1. CaYPt2 [Fm-3m, no. 225], iridium on the platinum site, 1 in every 16 substituted: SevenNet-0 (machine-learned potential) ΔE_sub 1.05 eV
2. Sr2Au4ZnGe3 [P-4m2, no. 115], neutral gold-site vacancy (site 2 of 3), 30-atom cell, chemical potentials of the pure elements: r²SCAN energy of formation 0.81 eV
3. MgV4S8 [F-43m, no. 216], (001) facet, 9.7 Å slab: GGA-PBEsol ⟨d_NN⟩ 2.324 Å, extent of the slab's atomic coordinates along the surface normal 7.913 Å, shortest interatomic contact 2.204 Å
4. NiCu [I41/amd, no. 141], (001) facet, 15.7 Å slab: PET-OMat-S (machine-learned potential) E_surf 2.08 J m⁻²
5. VCoNi2 [P4/mmm, no. 123]: GGA-PBEsol cell volume per atom 10.6 Å^3/atom
6. MgSnIn4Se8 [R3m, no. 160], neutral indium-site vacancy (4-fold site), 28-atom cell, chemical potentials of the pure elements: PET-OMAD-S (machine-learned potential) energy of formation 0.57 eV
7. ScPt2Ag [I4/mmm, no. 139], cadmium on the silver site, 1 in every 8 substituted: PET-OMat-S (machine-learned potential) ΔE_sub -0.37 eV
8. ordered In0.4Al0.6P0.8Sb0.2 [Cm, no. 8]: DD-RSH-CAM theoretical largest gap near E_F 1.798 eV, theoretical energy gap between occupied and unoccupied states 1.798 eV
9. Li2Nb2Se3S [P3m1], (11-20) surface, 5.2 Å film: r2SCAN+D3(BJ)-ATM electron affinity (EA) 4.50 eV
10. Sc4CuAg3O8 [R-3m, no. 166]: MACE-MPA-0 (machine-learned potential) bulk modulus B 119 GPa
11. CrNbCN [R3m], neutral Nb-on-Cr antisite, 28-atom cell: r²SCAN average outward displacement of the defect's nearest neighbors 0.041 Å, largest displacement of a host atom 0.060 Å
12. K2CuP [Cmcm], neutral Cu interstitial, 32-atom cell, from the pure elements: HSE (remark: doubtful: it includes the strain energy of another functional's geometry) energy of formation 2.71 eV
13. TaPd3 [Pmmn, no. 59], (100) facet, 6.8 Å slab: GGA-PBEsol E_surf 2.05 J m⁻²
14. Ti2ZrCoRh2 [I4mm, no. 107]: HSE density of states within about 0.4 eV of the Fermi energy 0.420 states/eV per atom, spin polarisation in the vicinity of the Fermi level 23.90 %
15. V4AgTe8 [F-43m, no. 216]: MACE-MPA-0 (machine-learned potential) formation enthalpy -0.33 eV atom⁻¹
16. Hf5MoN6 [P-62m, no. 189]: PET-OMat-S (machine-learned potential) (remark: without LO-TO splitting) maximum zone-center phonon frequency (no LO-TO splitting) 641 cm-1
17. Zr3Pd4As4 [I-42m, no. 121]: r²SCAN cell volume per atom 20.3 Å^3/atom
18. LaPd2SbP [Cmme, no. 67]: GGA-PBEsol density of states within about 0.4 eV of the Fermi energy 0.370 states/eV per atom
19. BiSb11Te12 [C2/m, no. 12], large pair separation: HSE06+D3(BJ) (remark: doubtful: it includes the strain energy of another functional's geometry) pair interaction energy (negative = attractive) -0.008 eV
20. Mg5Rh4In [P4/mmm, no. 123], (110) facet, 4.4 Å slab: HSE theoretical band-gap energy 0.00 eV
21. NbMo8 [I4/mmm, no. 139]: r²SCAN cell volume per atom 15.9 Å^3/atom
22. Sb2Te2Se3 [C2/m]: SevenNet-l3i5+D3(BJ) (machine-learned potential) (remark: doubtful: it relaxed to a cell whose proportions differ from the given one's by over 8%) bulk modulus B 15 GPa
23. Ti4VIr3 [I4/mmm, no. 139], (100) facet, 6.5 Å slab: GGA-PBEsol E_surf 2.49 J m⁻²
24. AuCu5 [Cmmm, no. 65], (100) facet, 5.5 Å slab: HSE theoretical band-gap energy 0.00 eV
25. LaRhCoAs2 [P4/nmm, no. 129]: WC density of states within about 0.4 eV of the Fermi energy 0.576 states/eV per atom
26. Cu2HgSiS2Se2 [Fmm2, no. 42], (110) facet, 11.1 Å slab: r²SCAN ionization potential (IP) 5.64 eV
27. V3N2 [R-3c, no. 167], (0001) facet, 9.4 Å slab: GGA-PBEsol workfunction 5.19 eV
28. Ti4C2AsSe [P-6m2]: r²SCAN density of states within about 0.4 eV of the Fermi energy 0.448 states/eV per atom
29. MnPt2Zn8 [Immm, no. 71], (010) facet, 10.5 Å slab: r2SCAN+rVV10 (remark: not the ground state) E_surf 1.19 J m⁻²
30. Sr2IrZn7 [P-4m2, no. 115], neutral strontium-site vacancy, 30-atom cell, chemical potentials of the pure elements: SG4 (remark: doubtful: it includes the strain energy of another functional's geometry) energy of formation 3.34 eV
31. BaRhO6I [P312, no. 149], neutral rhodium self-interstitial, supercell of 27 atoms: PBEsol+SOC total spin magnetic moment of the cell 0.989 Bohr magnetons, largest on-site spin moment 0.387 Bohr magnetons, maximum absolute local orbital moment 0.017 Bohr magnetons
32. HfZrN [P3m1, no. 156], carbon on the nitrogen site, 1 in every 9 substituted: r²SCAN ΔE_sub 1.79 eV